We ran PET-OMat-S (machine-learned potential) on Fe₈Ir (I4/mmm) and found that its elastic constant C44 is 110.2 GPa, its Poisson's ratio (Hill average) is 0.251, its longitudinal speed of sound in a polycrystal is 5.110 km/s, its transverse speed of sound in a polycrystal is 2.945 km/s and its elastic Debye temperature is 424.8 K.
When Zr₂TiAl₃ (P6₃/mmc) is calculated with PET-MAD-S 1.6 (machine-learned potential), the elastic constant C44 is 73.37 GPa, the Poisson's ratio (Hill average) is 0.225, the longitudinal speed of sound in a polycrystal is 6.428 km/s, the transverse speed of sound in a polycrystal is 3.830 km/s and the elastic Debye temperature is 478.5 K.
We ran SevenNet-0 (machine-learned potential) on LaRhPdSbAs (P4/nmm) and found that its elastic constant C44 is 22.12 GPa, its Poisson's ratio (Hill average) is 0.408, its longitudinal speed of sound in a polycrystal is 4.078 km/s, its transverse speed of sound in a polycrystal is 1.605 km/s and its elastic Debye temperature is 195.7 K.
We ran PET-MAD-S 1.6 (machine-learned potential) on PtAl4Ge (P4/mmm) and found that its elastic constant C44 is 61.19 GPa, its Poisson's ratio (Hill average) is 0.281, its longitudinal speed of sound in a polycrystal is 5.276 km/s, its transverse speed of sound in a polycrystal is 2.913 km/s and its elastic Debye temperature is 371.2 K.
We ran PET-OMAD-S (machine-learned potential) on LaPt₂PdSi₂ (P3̄m1) and found that its elastic constant C44 is 51.80 GPa, its Poisson's ratio (Hill average) is 0.361, its longitudinal speed of sound in a polycrystal is 4.304 km/s, its transverse speed of sound in a polycrystal is 2.006 km/s and its elastic Debye temperature is 258.2 K.
When Mg₂FeGa₃ (P6₃/mmc) is calculated with MACE-MPA-0 (machine-learned potential), the elastic constant C44 is 42.72 GPa, the Poisson's ratio (Hill average) is 0.252, the longitudinal speed of sound in a polycrystal is 4.679 km/s, the transverse speed of sound in a polycrystal is 2.694 km/s and the elastic Debye temperature is 350.4 K.
We ran rigid-ion Morse (force field) on ZrGeO4 (I41/amd) and found that its elastic constant C44 is 46.80 GPa, its highest zone-centre vibration of the computed cell is 1042 cm⁻¹, its Poisson's ratio (Hill average) is 0.358, its longitudinal speed of sound in a polycrystal is 7.879 km/s, its transverse speed of sound in a polycrystal is 3.708 km/s and its elastic Debye temperature is 545.5 K.
In experiments on ZnSnAs2 (I-42d), the transverse speed of sound is 2.49 km/s and the Debye temperature is 271 K (chalcopyrite, calorimetric, 0 K value, low-temperature specific heat). When chalcopyrite ZnSnAs₂ is calculated with LDA, the elastic constant C44 is 42.92 GPa, the Poisson's ratio (Hill average) is 0.282, the longitudinal speed of sound in a polycrystal is 4.383 km/s, the transverse speed of sound in a polycrystal is 2.415 km/s and the elastic Debye temperature is 274.4 K.
When ordered GaP₀.₂As₀.₆Sb₀.₂ (R3m) is calculated with PBEsol, the elastic constant C44 is 35.94 GPa, the Poisson's ratio (Hill average) is 0.253, the Vickers hardness (empirical estimate) is 5.950 GPa, the longitudinal speed of sound in a polycrystal is 4.793 km/s, the transverse speed of sound in a polycrystal is 2.758 km/s and the elastic Debye temperature is 319.4 K.
We ran HSE06+D3 on BeSe (P3̄m1) and found that its elastic constant C44 is 3.26 GPa and its Poisson's ratio (Hill average) is 0.255.
We ran EAM (force field) on Ti₄CoAg (P4/mmm) and found that its elastic constant C44 is 62.59 GPa, its Poisson's ratio (Hill average) is 0.353, its longitudinal speed of sound in a polycrystal is 5.088 km/s, its transverse speed of sound in a polycrystal is 2.424 km/s and its elastic Debye temperature is 317.9 K.
When MgAc₂O₄ (I4/mmm) is calculated with MACE-MPA-0 (machine-learned potential), the elastic constant C44 is 69.31 GPa, the Poisson's ratio (Hill average) is 0.254, the longitudinal speed of sound in a polycrystal is 5.058 km/s, the transverse speed of sound in a polycrystal is 2.903 km/s and the elastic Debye temperature is 390.2 K.
We ran PET-OMat-S (machine-learned potential) on SrPdAgAs₂ (P4/nmm) and found that its elastic constant C44 is 29.25 GPa, its Poisson's ratio (Hill average) is 0.343, its longitudinal speed of sound in a polycrystal is 3.918 km/s, its transverse speed of sound in a polycrystal is 1.914 km/s and its elastic Debye temperature is 230.2 K.
We ran PET-MAD-S 1.6 (machine-learned potential) on Hf4AuZnN2 (P-6m2) and found that its elastic constant C44 is 75.38 GPa, its Poisson's ratio (Hill average) is 0.268, its longitudinal speed of sound in a polycrystal is 4.381 km/s, its transverse speed of sound in a polycrystal is 2.466 km/s and its elastic Debye temperature is 326.9 K.
When ordered Sn₀.₆Si₀.₃Ge₀.₁ (R3m) is calculated with PET-OMAD-S (machine-learned potential), the elastic constant C44 is 19.55 GPa, the highest zone-centre vibration of the computed cell is 350.8 cm⁻¹, the energy of mixing from Sn3Ge2 and Sn3Si2 in the R3m structure is 4.187 meV/atom, the Poisson's ratio (Hill average) is 0.304, the Vickers hardness (empirical estimate) is 3.494 GPa and the longitudinal speed of sound in a polycrystal is 4.043 km/s.
In the lab, SiO2 (amorphous) shows a longitudinal speed of sound of 5.9 km/s and a transverse speed of sound of 3764 m/s (293 K, fused silica). In the lab, SiO2 (quartz, P3121) shows a Debye temperature of 586 K (single crystal). When β-cristobalite SiO₂ (I4̄2d) is calculated with HSE06, the elastic constant C44 is 23.53 GPa, the longitudinal speed of sound in a polycrystal is 5.672 km/s, the transverse speed of sound in a polycrystal is 3.886 km/s and the elastic Debye temperature is 505.6 K.
We ran PET-MAD-S 1.6 (machine-learned potential) on Y₃In₃ZrTe₈ (R3̄m) and found that its elastic constant C44 is 22.79 GPa and its Poisson's ratio (Hill average) is 0.212.
We ran SevenNet-0 (machine-learned potential) on La₅P₄S (I4/mmm) and found that its elastic constant C44 is 23.32 GPa, its Poisson's ratio (Hill average) is 0.307, its longitudinal speed of sound in a polycrystal is 4.642 km/s, its transverse speed of sound in a polycrystal is 2.449 km/s and its elastic Debye temperature is 270.9 K.
We ran HSE06 on Sr₂LaFeO₆ (Fm3̄m) (remark: not the ground state; doubtful: two programs disagree under PBEsol) and found that its elastic constant C44 is -14.78 GPa.
When FeGaAl (I4mm) is calculated with SevenNet-l3i5 (machine-learned potential), the elastic constant C44 is 92.36 GPa, the Poisson's ratio (Hill average) is 0.323, the longitudinal speed of sound in a polycrystal is 5.790 km/s, the transverse speed of sound in a polycrystal is 2.964 km/s and the elastic Debye temperature is 420.2 K.
We ran MACE-MPA-0 (machine-learned potential) on AuAlS₂ (P4₂/m) and found that its elastic constant C44 is 6.42 GPa, its Poisson's ratio (Hill average) is 0.174, its longitudinal speed of sound in a polycrystal is 1.954 km/s, its transverse speed of sound in a polycrystal is 1.228 km/s and its elastic Debye temperature is 132.8 K.
We ran MACE-MPA-0 (machine-learned potential) on Cs₂CdGeS₄ (I4̄) and found that its elastic constant C44 is 9.57 GPa, its highest zone-centre vibration of the computed cell is 329.6 cm⁻¹, its Poisson's ratio (Hill average) is 0.331, its longitudinal speed of sound in a polycrystal is 3.003 km/s, its transverse speed of sound in a polycrystal is 1.510 km/s and its elastic Debye temperature is 159.2 K.
When MnCo₄Al₅ (P4/mmm) is calculated with MACE-MPA-0 (machine-learned potential), the elastic constant C44 is 135.5 GPa, the Poisson's ratio (Hill average) is 0.237, the longitudinal speed of sound in a polycrystal is 7.001 km/s, the transverse speed of sound in a polycrystal is 4.111 km/s and the elastic Debye temperature is 594.6 K.
We ran r2SCAN on ordered Zr₀.₅Hf₀.₅O₂ (I4₁/a) and found that its elastic constant C44 is 24.51 GPa and its Poisson's ratio (Hill average) is 0.344.
When TiCu₈ (I4/mmm) is calculated with EAM (force field), the elastic constant C44 is 54.43 GPa, the Poisson's ratio (Hill average) is 0.352, the longitudinal speed of sound in a polycrystal is 3.842 km/s, the transverse speed of sound in a polycrystal is 1.837 km/s and the elastic Debye temperature is 265.5 K.
We ran PET-OMAD-S (machine-learned potential) on SnGeSe4 (P-42c) and found that its elastic constant C44 is 18.43 GPa, its Poisson's ratio (Hill average) is 0.300, its longitudinal speed of sound in a polycrystal is 2.686 km/s, its transverse speed of sound in a polycrystal is 1.436 km/s and its elastic Debye temperature is 157.3 K.
We ran MEAM (force field) on FeCo₃Ni₄ (R3m) and found that its elastic constant C44 is 75.48 GPa, its Poisson's ratio (Hill average) is 0.318, its longitudinal speed of sound in a polycrystal is 6.091 km/s, its transverse speed of sound in a polycrystal is 3.144 km/s and its elastic Debye temperature is 469.8 K.
We ran SevenNet-0+D3(BJ) (machine-learned potential) on Bi₂Te₃ (Cm) and found that its elastic constant C44 is 8.81 GPa and its Poisson's ratio (Hill average) is 0.374.
We ran PET-OMat-S (machine-learned potential) on Fe₆Co (R3̄m) and found that its elastic constant C44 is 76.74 GPa, its Poisson's ratio (Hill average) is 0.261, its longitudinal speed of sound in a polycrystal is 5.713 km/s, its transverse speed of sound in a polycrystal is 3.248 km/s and its elastic Debye temperature is 476.4 K.
When Fe₄Pt₅Pd (P4/mmm) is calculated with PET-OMat-S (machine-learned potential), the elastic constant C44 is 92.76 GPa and the Poisson's ratio (Hill average) is 0.318.
We ran PET-OMAD-S (machine-learned potential) on In5AlN3As3 (P31m) and found that its elastic constant C44 is 25.21 GPa, its highest zone-centre vibration of the computed cell is 502.3 cm⁻¹, its Poisson's ratio (Hill average) is 0.371, its Vickers hardness (empirical estimate) is 3.269 GPa, its longitudinal speed of sound in a polycrystal is 4.211 km/s and its transverse speed of sound in a polycrystal is 1.909 km/s.
We ran MACE-MPA-0 (machine-learned potential) on YCo₂BGe (I4mm) and found that its elastic constant C44 is 82.26 GPa, its Poisson's ratio (Hill average) is 0.249, its longitudinal speed of sound in a polycrystal is 5.501 km/s, its transverse speed of sound in a polycrystal is 3.181 km/s and its elastic Debye temperature is 439.1 K.